Calculated properties

We ran r²SCAN+rVV10 on SiHCl₃ on the fluorinated (111) surface of bixbyite Y₂O₃ carrying 3.1 bridging F atoms per nm² (coverage 0.52 per nm², reacted: split into SiHCl2 (on O and Y) and Cl (on Y), 1 Si-Cl bond opened) (remark: not checked against measurements; other products may be lower) and found that its adsorption energy of the reacted state relative to the gas-phase molecule (negative if exothermic) is -3.20 eV. When vacancy-assisted Mg migration in MoP (molybdenum monophosphide) (#187) (replacing molybdenum, with a molybdenum-site vacancy as its partner) is calculated with RPBE on r²SCAN geometries (remark: the same calculation in r2SCAN missed its lab check; a structure wasn't relaxed in its final electronic state; a saddle isn't fully relaxed), the Q at fixed vacancy concentration is 3.57 eV. When a substitutional Mg atom neighboring a substitutional N atom (Mg_C–N_C) in diamond (carbon) (charge +1, spin 1, about C3v symmetry, nucleus: C with 4 C at 1.49 to 1.56 Å, 1.49 Å from the atom with the most spin, mean of 6 alike) is calculated with hybrid DFT (HSE06), the isotropic ¹³C hyperfine coupling constant is -6.89 MHz, the b(¹³C) (where A∥ = a + 2b) is 1.33 MHz, the N↑ − N↓ in the atom's Voronoi cell is 0.010 electrons, the integrated s spin density inside the atomic PAW sphere is -0.002 electrons and the p contribution to the site's PAW-sphere spin magnetisation is 0.002 electrons. When Al replacing Si neighboring Al replacing Si (Al_Si–Al_Si) in 4H-carborundum (4H polytype, charge -1, spin 1/2, on the hexagonal site of Si and the hexagonal site of Si, about Cs symmetry, nucleus: Si with 4 C at 1.87 to 1.90 Å, 4.77 Å from the atom with the most spin, mean of 2 alike) is calculated with PBEsol on HSE06 geometries, the N↑ − N↓ in the atom's Voronoi cell is 0.010 electrons. We ran hybrid DFT (HSE06) on Pt replacing Ce (Pt_Ce) in ceria (ceric oxide) (#225) (remark: spin-orbit coupling matters here, and is left out; less sure for a partly filled d or f shell; r2SCAN misplaces the host's 4f levels; the host's gap may be too narrow) and found that its transition level (+2/0) above E_v is 1.56 eV, its transition level (+2/0) below E_c is 2.06 eV, its transition level (0/−2) above E_v is 2.00 eV and its transition level (0/−2) below E_c is 1.63 eV. We ran ωB97M-V//ωB97X-D3(BJ) on the gas-phase formation of RhH(acac)(SH)(CO) from Rh(acac)(CO) and H₂S via oxidative addition (acac: acetylacetonate) (remark: this method missed its lab check on transition metals' reaction enthalpies) and found that its reaction enthalpy ΔH_r (298 K) is -108.8 kJ/mol, its reaction Gibbs energy Δ_rG at 100 °C and 1 bar is -51.1 kJ/mol, its reaction Gibbs energy Δ_rG at 200 °C and 1 bar is -35.6 kJ/mol, its reaction Gibbs energy Δ_rG at 300 °C and 1 bar is -20.3 kJ/mol and its reaction Gibbs energy Δ_rG at 400 °C and 1 bar is -5.1 kJ/mol. When fluorine-assisted abstraction N₂H₄* + F* → NH₂NH* + HF* on Mo(321) precovered with 10.8 F per nm² (cell cross-section 1.11 nm^2) is calculated with harmonic transition-state theory on optB88-vdW//rev-vdW-DF2 (remark: the same calculation in rev-vdW-DF2 missed its lab check on clean surfaces' barriers; the layer rearranges into a higher form than its reference, and a lower one may exist), the common logarithm of the rate constant of the forward reaction in s⁻¹ per site, at 200 °C and unit coverages is 3.2, the common logarithm of the rate constant of the forward reaction in s⁻¹ per site, at 300 °C and unit coverages is 4.8 and the common logarithm of the rate constant of the forward reaction in s⁻¹ per site, at 400 °C and unit coverages is 5.9. When the reaction Co(tmeda)Cl2* → Co(CH3N(CH3)CH2CHN(CH3)CH3)Cl2* + H* on Si-terminated CoSi2(111) precovered with 6.1 Co per nm² (1.49 nm² cell, tmeda: tetramethylethylenediamine) is calculated with r²SCAN+rVV10//rev-vdW-DF2 (remark: the same calculation in rev-vdW-DF2 missed its lab check on clean surfaces' barriers; the barrier may be too high, as the path starts above the reactants' lowest state; the clean surface was searched harder than the layer; the clean surface's value is doubtful), the difference in gas-referenced transition-state energy between the covered and clean surfaces (covered − clean) is -0.20 eV. When NbF₅(a) → NbF₄(a) + F(a) on Si-terminated NbSi₂(101̄2) predosed to a coverage of 7.8 Cl atoms/nm² (cell cross-section 1.53 nm^2) is calculated with harmonic transition-state theory on r²SCAN+rVV10//rev-vdW-DF2 (remark: the same calculation in rev-vdW-DF2 missed its lab check on clean surfaces' barriers; the layer has a lower arrangement that the search missed; the surface itself rearranges; counts from the reactant's rearranged layer; any barrier to entering the layer is left out; may be too fast, as any rise to the separated fragments isn't counted), the log10 of the unblocked reaction probability per gas-surface encounter at 300 °C (no blocking by the layer) is -2.4. We ran PBEsol on HSE06 geometries on B replacing Al neighboring Zr replacing Al (B_Al–Zr_Al) in AlN (aluminium nitride) (charge -1, spin 1, about Cs symmetry, nucleus: Al with 4 N at 1.87 to 1.90 Å, 5.39 Å from the atom with the most spin, mean of 2 alike) (remark: sensitive to the k-mesh; the isotropic part lacks core polarization) and found that its ²⁷Al Fermi contact coupling A_iso is 11.0 MHz and its ²⁷Al dipolar hyperfine coupling b (A_∥ = a_iso + 2b) is 0.61 MHz. We ran ωB97M-V/SMD//B3LYP-D4 on the aqueous cleavage of the Si-Cl bond of Si(SiH3)3-Cl (a cluster model of silicon after a halogen's etch) by HO2⁻ (keeping its O-O bond) (1 M etchant, 3 more waters treated explicitly, associative channel) (remark: this method missed its lab check; no saddle was found, so a constrained structure stands in for it) and found that its electronic energy change from the isolated reactants to transition state 2 (Si-Cl bond dissociation) is -124.9 kJ/mol. When an O atom (bonded to 1 Si at 1.69 Å and 2 Hf at 2.08 to 2.31 Å; 2.5 Å from the defect's centre; 0.2 Å into the amorphous SiO2 from the SiO2/HfO2 interface nearest the channel's upper face) at an O vacancy (charge 0; 2.1 Å into the amorphous SiO2 from the SiO2/HfO2 interface nearest the channel's upper face) in a stack of film of HfO₂ on SiO₂-covered Si(001) is calculated with PBEsol ΔSCF on HSE06 geometries (remark: atoms' shifts narrowly missed their lab check; one small model of the interface), the change in the same atom's O 1s binding energy on introducing the defect is -0.25 eV, the contribution of initial-state effects to the oxygen 1s XPS shift compared with the same atom without the defect is -0.05 eV and the final-state relaxation contribution to the O 1s BE shift vs. the same atom with no defect is -0.20 eV. We ran r²SCAN+rVV10 on Ni replacing Ge (Ni_Ge) in cristobalite-like germanium(IV) selenide (#122) and found that its Q_Bader(Ni), q = -1 is 0.61 e and its Q_Bader(Ni), q = -2 is 0.62 e. We ran TASK on r²SCAN geometries on GaP (F-43m) with Mg on 6.25% of the Ga sites (1.5×10²¹ cm⁻³) (periodic array of neutral dopants, at the undoped r2SCAN lattice, no spin-orbit coupling) (remark: the same calculation in HSE06 missed its lab check) and found that its m_opt (pristine host, rigid-band model, equal hole density) is 0.461 mₑ and its unscreened Drude plasma frequency of the pure host with equivalent rigid-band hole doping is 2.15 eV. We ran optB86b-vdW on r²SCAN geometries on Ni migration by the interstitial mechanism in Ti (P63/mmc) (remark: the same calculation in r2SCAN missed its lab check) and found that its highest saddle-point energy relative to the substitutional solute is 1.38 eV. We ran transition-state theory on r²SCAN+rVV10 on a single iron adatom at a close-packed step of Ag(100) (remark: this method missed its lab check on barriers; the adatom is metastable, as it's lower once it enters or rearranges the surface; the prefactor is assumed, and may be tenfold off) and found that its exchange rate per path for step descent at 25 °C is 5.1e+07 s⁻¹, its exchange rate per path for step descent at 100 °C is 4.8e+08 s⁻¹, its exchange rate per path for step descent at 250 °C is 6.3e+09 s⁻¹ and its exchange rate per path for step descent at 400 °C is 2.6e+10 s⁻¹. When one Kr atom in amorphous Ta2O5 (at one cell's bottleneck, in a ring of 8 Ta and 8 O atoms, centred 1.63 Å from the nearest atom of the undisturbed glass, closest contact Kr to O 2.58 Å) is calculated with r²SCAN+rVV10 (remark: not checked against measurements; a learned potential made the glass; bonds of the glass change), the E_TS − E_gas for permeation (TS: highest point of the easiest path through the glass, gas: free-gas reference state) is 3.70 eV, the bottleneck energy of the easiest diffusion path through the glass, relative to the most stable site is 3.23 eV and the zero-point contribution to the permeation barrier is 0.02 eV. We ran DFT (r2SCAN) on a Zn atom (bonded to 5 O; to 4 O without the defect; 3.44 Å from the defect) at an O vacancy (charge +2; the missing O was bonded to 2 In and 2 Zn; nearest metals Zn at 2.2 Å, In at 2.5 Å, Zn at 2.6 Å, In at 2.6 Å and Zn at 3.3 Å) in amorphous ternary oxide containing indium and zinc in a mole ratio of 1 to 2 (remark: such values missed their lab check; a learned potential made the glass) and found that its ⁶⁷Zn quadrupolar coupling constant C_Q is -7.8 MHz and its quadrupole asymmetry parameter η is 0.54. When Pca2₁ HfO₂ with 6.25% Mg on cation sites, compensated by vacancies on 3.12% of O sites (single-domain (001) epitaxial film at -2% in-plane biaxial strain, single Hf₃₀Mg₂O₆₂ SQS, 1 ∥ long axis, 3 ∥ polarization defined relative to the fluorite phase) is calculated with DFT (LDA) (remark: not checked against measurements), the elastic stiffness constant C11 is 403 GPa, the elastic stiffness constant C22 is 412 GPa, the elastic stiffness constant C33 is 435 GPa, the elastic stiffness constant C23 is 161 GPa, the elastic stiffness constant C13 is 133 GPa and the elastic stiffness constant C12 is 202 GPa. We ran PBEsol ΔSCF on r²SCAN+rVV10 geometries on a C atom (bonded to 3 H and N; one of 4 alike) of intact adsorbed SiMe2(NMe2)2 on clean Cu₂O(111) (surface coverage 0.81 nm⁻²) (remark: its lab check passed, but had no case like this; another termination may be more stable; the surface is metastable, as it has a lower form) and found that its binding energy E_b of the carbon 1s level with respect to the vacuum level of the surface without adsorbates (calibrated to one measured line) is 290.78 eV. When the N vacancy at the perfect basal screw dislocation in GaN (gallium mononitride) (#186) (Burgers vector 1/3⟨11-20⟩, line along ⟨11-20⟩, core structure: shuffle set, in the middle of a six-membered ring, one defect per 12.7 Å of line) is calculated with HSE06 on r²SCAN geometries (remark: the same calculation in r2SCAN missed its lab check in Si; the core shifts or is rebuilt, so it depends on the defects' spacing), the segregation energy to the dislocation with E_F at VBM + 0.16 eV, sign chosen so that positive means attraction is 2.19 eV and the segregation energy to the dislocation with E_F at VBM + 2.98 eV, sign chosen so that positive means attraction is 2.72 eV. We ran ωB97M-V/SMD//B3LYP-D4 on the third saddle point along the neutral hydrolysis path of the Si-Ge bond of Si(GeH₃)(OH)F-GeH₃ (cluster model for SiGe) in water (3 further explicit waters, in pure water, associative path; at this point: 2 H transfers) and found that its partial charge on the central Si from IAO population analysis is 1.61 e and its leaving-germanium IAO charge is -0.15 e. We ran rev-vdW-DF2//r²SCAN+rVV10 on the etch step *TaF3 + *F → TaF4(g) (the Ta is an adatom, and takes F from the terrace) on Ta(110) with a terrace F density of 3.3 per nm² (1.23 nm^2 surface supercell) (remark: not checked against measurements; a lower path may exist) and found that its reverse activation energy from the adsorbed products is 0.61 eV. When Ta replacing W neighboring a S monovacancy (Ta_W–V_S) in tungstenite (tungsten(IV) sulfide) (#194) (2H polytype, at the measured lattice, charge -1, atom: W with 5 S at 2.38 to 2.40 Å and 1 Ta at 3.04 Å, 2.4 Å from the defect) is calculated with HSE06 ΔSCF on r²SCAN geometries (remark: such values missed their lab check, which had only other elements), the W 4f XPS chemical shift relative to the defect-free host is -0.70 eV. When cyclo[C(C(CH)(CH₃))CHCHC(CH₃)(O)CHCH]* + O* → cyclo[C(C(CH)(CH₃))CCHC(CH₃)(O)CHCH]* + OH* on Ru(101̄1) is calculated with harmonic transition-state theory on r²SCAN+rVV10//rev-vdW-DF2 (remark: the same calculation in rev-vdW-DF2 missed its lab check on barriers), the common logarithm of the rate constant of the forward reaction in s⁻¹ per site, at 200 °C and unit coverages is -3.6 and the common logarithm of the rate constant of the forward reaction in s⁻¹ per site, at 300 °C and unit coverages is -0.6. When the reaction Si3H8* → SiH3SiH2* + SiH3* on Co/Si-terminated CoSi(100) precovered with 3.2 Me-amd per nm² (1.56 nm² cell, Me-amd: N,N'-dimethylacetamidinate) is calculated with RPBE//rev-vdW-DF2 (remark: the layer has a lower arrangement that the search missed; the barrier may be far too high, as the path may not begin at the reactant's lowest pose; the barrier may be too low, as DFT didn't follow the whole path), the reverse reaction barrier with respect to separately adsorbed products is 3.51 eV and the transition-state level on the energy profile, with the gas-phase reactant as zero is 4.31 eV. When a W atom (in F5W; bonded to 5 F, and to O of the surface) of reacted WF6 (split into F5OW (with O from the slab, with no bond to the surface) and F (on Mg)) on OH-terminated MgO(111) with a bridging OH density of 13.1 nm⁻² (surface coverage 1.09 nm⁻²) is calculated with r²SCAN on r²SCAN+rVV10 geometries (remark: other products may be lower), the ground-state QTAIM charge of W is 3.27 e. We ran r²SCAN+rVV10 on the etch step Cl2(g) → Cl (on the site's neighbour Si and the site's own Sn) + Cl (on the site's own Sn), with the surface's Si-Sn (the named bond) parted (the first reaction of Cl2 near the Sn-Si back bond of (*Si)2SnCl2; once the site has reacted with 1 Cl2; Sn in place of the reacting Si atom) on Si(100)-2×1 with the dangling bond of every dimer atom saturated by one Cl (supercell cross-section 1.18 nm²) (remark: includes the strain of a crowded layer; so low a frequency is only rough) and found that its lower bound on the magnitude of the TS imaginary frequency is 41 1/cm. We ran HSE06 on r²SCAN geometries on a Ga atom (bonded to 4 O at 1.80 to 1.88 Å) in amorphous ternary oxide containing indium and gallium in a mole ratio of 3 to 1 (defect-free, melt-quenched sample 7) (remark: such values missed their lab check; a learned potential made the glass) and found that its ⁷¹Ga quadrupolar coupling constant C_Q is 18.5 MHz. We ran r²SCAN+rVV10 on the band of the Si-O stretch of OH bonded to Si (mixed with the motion of the slab's own bonds; bend of OH bonded to Si; the higher in wavenumber of 2 such; 5 modes per cell) at the reacting site after the step O-H* + HfCp2Cl2 → O-Hf(C5H5)2Cl* + HCl on α-cristobalite SiO₂(101) surface with 4.9 single silanol groups per nm² (supercell cross-section 1.6 nm²) (remark: not checked against measurements; the product may have lower forms) and found that its out-of-plane IR intensity per cell is 150 km/mol. When the ZrI₂* + H* → ZrI* + HI* step on Al-terminated ZrAl₃(110) with the D0₂₃ structure is calculated with optB88-vdW//rev-vdW-DF2 (remark: the same calculation in rev-vdW-DF2 missed its lab check; the path's real top is probably higher; only an estimate, as no saddle converged; the top lies below the separated reactants or products), the E_a relative to separately adsorbed reactants is 1.94 eV. We ran DFT (r2SCAN) on an O atom (bonded to 3 In and 1 Zn; 2.99 Å from the defect) at an O vacancy (charge 0; the missing O was bonded to 3 In and 1 Zn; nearest metals In at 2.0 Å, In at 2.1 Å, In at 2.5 Å, Zn at 2.8 Å and In at 3.0 Å) in amorphous ternary oxide containing indium and zinc in a mole ratio of 2 to 1 (remark: such values missed their lab check; a learned potential made the glass; it may ionize in a larger cell) and found that its nuclear quadrupole coupling constant C_Q of ¹⁷O is 1.36 MHz and its quadrupole asymmetry parameter η is 0.84.